Simulation summary

Task: estimate the r2SCAN+rVV10 result for ScMgRbCl6 (space group P312, trigonal) (remark: doubtful).
Answer: harmonic mean of the directional hole effective masses 3.032 m0